Within r²SCAN+rVV10, VMoTe₄ (P-6m2) is found to have a magnetisation of 0.075 T. Within r2SCAN meta-GGA, Ca5PdAg2 (Pbam) is found to have a unscreened plasma energy of free electrons of 3.17 eV, a least unscreened plasma energy over polarisations of 2.63 eV, a lowest plasmon of 9.96 eV, a plasmonic quality −ε1/ε2 at 633 nm of 1.4, a sunlight absorbed by an opaque piece of 31 % and a daylight through a 10 nm film of 51 %. Within r2SCAN meta-GGA, Ti₄Mo₃Pd (Pmmm) is found to have a field gradient Vzz (Pd) of 8.81 ×10²¹ V/m², a field gradient's asymmetry (Pd) of 0.39, a quadrupole coupling size (Pd) of 141 MHz and a highest NQR line (Pd) of 41.0 MHz. Within r2SCAN meta-GGA, Zr5B2Te (I4/mcm) is found to have a magnetisation of 0.051 T and a spin polarisation at Fermi level of -11 %. C₁₀H₁₀ClFN₂OS (P-1) was studied in r²SCAN+rVV10, where its electrons per atom (filled shells, N 2p) equals 3.6, its band centre from the valence band top (filled shells, N 2p) equals -6.43 eV, its electrons per atom (filled shells, S 3p) equals 4.4, its band centre from the valence band top (filled shells, S 3p) equals -1.36 eV, its electrons per atom (filled shells, Cl 3p) equals 5.2 and its band centre from the valence band top (filled shells, Cl 3p) equals -2.68 eV. Hf₃Fe₂Pd₂As₄ (Pm) was studied in r2SCAN meta-GGA, where its sizes of spin moments (with spin-orbit coupling, Fe) equals 2.44 μB and its net spin moment (with spin-orbit coupling) equals 4.13 μB per formula unit. Within HSE06 hybrid DFT, RbCdRhBr₆ (P312) is found to have a theoretical least direct gap of 3.20 eV and a theoretical band gap with spin-orbit coupling of 3.12 eV. Lu₃Pd₅ (Cmcm) was studied in r2SCAN meta-GGA, where its absorption of a small sphere in water (400 to 700 nm) equals 19 μm²/μm³ and its absorption of a small sphere in water (700 to 1350 nm) equals 6.0 μm²/μm³. RbVBr₅ (Imm2) was studied in r²SCAN+U+rVV10, where its mean Bader basin volume (Rb) equals 29.8 Å³, its mean Bader basin volume (V) equals 10.1 Å³ and its mean Bader basin volume (Br) equals 40.8 Å³. Within r²SCAN+rVV10, C₁₈H₁₀Br₂N₂O₄ (P2₁/c) is found to have a distance to the next valence band of 0.00 eV. ordered YMg₀.₇₅Zn₀.₂₅ (P4/mmm) was studied in r2SCAN meta-GGA, where its reflectance (450 nm) equals 51 %, its reflectance (550 nm) equals 52 %, its reflectance (633 nm) equals 54 % and its reflectance (650 nm) equals 54 %. Within r²SCAN+U+rVV10, TlCrBr₃ (Pm-3m) is found to have a band centre from the Fermi level (filled shells, Br 4p) of -3.56 eV. Within r2SCAN meta-GGA, Y2Cu4GaSi3 (P-4m2) is found to have an interband ε2 (3 eV) of 13 and an interband ε2 (5 eV) of 9.3. Within r2SCAN meta-GGA, Ba₂SrSi₆ (P6/mmm) is found to have a bulk modulus of 55 GPa. CoGa2Br6Cl2 (C2/m) was studied in r²SCAN+U+rVV10 shifted to the HSE06 gap, where its refractive index at long wavelengths equals 1.86, its electronic permittivity equals 3.45, its refractive index at 589 nm equals 1.90, its birefringence at long wavelengths equals 0.062, its birefringence at 589 nm equals 0.067 and its Abbe number equals 28. AgSe₂Br₆ (P-1) was studied in r²SCAN+rVV10, where its nearest neighbours (Se–Br) equals 2.32 Å and its nearest neighbours (Ag–Br) equals 2.60 Å. Within r2SCAN meta-GGA, B11 TiAg (P4/nmm) (remark: metallic, and in good metals electrons carry most of the heat) is found to have an electronic thermal conductivity by Wiedemann Franz at 300 K of 71 W/(m K), a bulk over shear modulus of 2.44, a longitudinal sound speed of 4.85 km/s, a transverse sound speed of 2.50 km/s, a mean sound speed of 2.79 km/s, a Debye temperature of 323 K and a minimum lattice thermal conductivity of 0.82 W/(m K). Within r2SCAN meta-GGA, Pt₂CuZn₆ (C2/m) is found to have a nearest neighbours (Cu–Zn) of 2.63 Å, a nearest neighbours (Pt–Zn) of 2.65 Å and a nearest neighbours (Zn–Zn) of 2.65 Å. Within r2SCAN meta-GGA, Pd6Cu2Ag (Fmmm) is found to have an energy of formation of -0.04 eV/atom. UIrGa (P-62m) was studied in r2SCAN meta-GGA, where its mean Bader basin volume (U) equals 19.6 Å³, its mean Bader basin volume (Ir) equals 22.6 Å³ and its mean Bader basin volume (Ga) equals 14.5 Å³. LiBaEuO₃ (Cmcm) was studied in HSE06 hybrid DFT, where its theoretical least direct gap equals 3.60 eV. Within r2SCAN meta-GGA, SrMg6Ag2 (P4/mmm) is found to have an interband ε2 (3 eV) of 2.7 and an interband ε2 (5 eV) of 1.1. YRuIn (P-62m) was studied in r2SCAN meta-GGA, where its mean Bader charge (Y) equals 1.61 e, its mean Bader charge (Ru) equals -1.52 e and its mean Bader charge (In) equals -0.10 e. Cd2NpI8 (C2/m) was studied in r²SCAN+rVV10, where its electrons per atom (filled shells, Cd 4d) equals 10, its band centre from the valence band top (filled shells, Cd 4d) equals -8.08 eV, its electrons per atom (filled shells, Np 6d) equals 2.3, its electrons per atom (filled shells, Np 5f) equals 4.0, its band centre from the valence band top (filled shells, Np 5f) equals -1.27 eV and its electrons per atom (filled shells, I 5p) equals 5.3. MgZrTa (Cmme) was studied in r2SCAN meta-GGA, where its states at Fermi level with spin-orbit coupling equals 0.94 per eV per atom and its cohesive energy with spin-orbit coupling equals 4.88 eV/atom. Eu2H3Cl (P-3m1) was studied in r2SCAN meta-GGA, where its bulk over shear modulus equals 1.56, its longitudinal sound speed equals 3.68 km/s, its transverse sound speed equals 2.16 km/s, its mean sound speed equals 2.40 km/s, its Debye temperature equals 284 K and its minimum lattice thermal conductivity equals 0.71 W/(m K). YPdAg2 (I4/mmm) was studied in r2SCAN meta-GGA, where its interband ε2 (3 eV) equals 14 and its interband ε2 (5 eV) equals 7.2. Within r²SCAN+rVV10, Fr2PmAgBr6 (Fm-3m) is found to have a nearest neighbours (Ag–Br) of 2.82 Å, a nearest neighbours (Pm–Br) of 2.84 Å and a nearest neighbours (Fr–Br) of 4.00 Å. Mg2In3Bi4 (C2/m) was studied in r²SCAN+rVV10 (remark: elastically unstable), where its elastic constant (C11) equals 50.3 GPa, its elastic constant (C12) equals 15.8 GPa, its elastic constant (C13) equals 34.7 GPa, its elastic constant (C22) equals 70.9 GPa, its elastic constant (C23) equals 28.5 GPa and its elastic constant (C33) equals 41.2 GPa. ordered Mg₁.₅Zn₄.₅Ag (Immm) was studied in r2SCAN meta-GGA, where its field gradient Vzz (Ag) equals 5.25 ×10²¹ V/m² and its field gradient's asymmetry (Ag) equals 0.18. C15 ScFe₂ was studied in r2SCAN meta-GGA, where its states at the Fermi level per eV per atom of its element (Sc 3d) equals 0.49 and its states at the Fermi level per eV per atom of its element (Fe 3d) equals 0.50. Within HSE06 hybrid DFT, K₂OsO₂Br₄ (I4/mmm) is found to have a theoretical band gap of 2.94 eV.